DFT results

formula  space group  case  method  result
Cd2I3Cl  R-3m  +1.6% biaxial strain in the (0001) plane  DFT (LDA)  hole eff. mass (directional harmonic avg.) 0.647 mₑ
ZrW2TiSi4  Pm  +3% shear strain between [010] and [001]  DFT-PBEsol  DOS within ~0.2 eV of EF 0.645 states/eV per atom; elastic strain energy 4.862 meV atom⁻¹; tangential stress 3.506 GPa
monoclinic Hf2TaC3  C2/m  C2/m order with 50% unlike pairs  r2SCAN+rVV10  DOS within ~0.4 eV of EF 0.197 states/eV per atom
InGa2P2Sb  P3m1  -  r2SCAN+rVV10  DOS within ~0.2 eV of EF 0.098 states/eV per atom